Within LC-ωPBE, 4H-SiC (started as P63mc) is found to have a calculated VBM–CBM gap of 8.11 eV. Experiment gives it a band gap of 3.3 eV (4H).

Within optB88-vdW, Si5C (space group I-4m2) is found to have a density of electronic states g(E) within roughly 0.2 eV on either side of the Fermi level of 0.035 states/eV per atom.

tetragonal Sr4SbTe2Cl (space group I4/mmm) (+2.4% biaxial strain in the (100) plane) was studied in HSE06, where its calculated VBM–CBM gap equals 1.90 eV.

Within PBEsol, rhombohedral TlRhF6 (space group R-3) (remark: doubtful) is found to have an ε_s of 11.1.

trigonal SrMoF6 (space group P312) (+1.6% biaxial strain in the (11-20) plane) was studied in PET-OMat-S (machine-learned potential), where its elastic strain energy equals 1.023 meV per atom and its mean in-plane stress σ_∥ (positive = tensile) equals 0.601 GPa.

rhombohedral MgZn2S3 (space group R3m) was studied in mBJ, where its calculated minimum vertical band gap equals 3.997 eV.

akimotoite (MgSiO3) (space group R-3) (-1.5% uniaxial strain along [1-100]) was studied in PBEsol, where its ε_s equals 9.6. Experimentally, unstrained MgSiO3 (phase not stated) has a static permittivity of 6 (ceramic, at 1 MHz).

Within MACE-MPA-0 (machine-learned potential), orthorhombic Ca3Mg3Ge2O2 (space group Fmm2) is found to have a polycrystalline shear modulus in the Voigt-Reuss-Hill approximation of 32.07 GPa, an aggregate Young's modulus Y (VRH) of 81.35 GPa, a max. Γ phonon freq. (computed cell) of 347.5 cm-1, a ν_H of 0.269, an aggregate compressional wave velocity V_P of 5.564 km s⁻¹ and a v_t (polycrystal) of 3.130 km s⁻¹.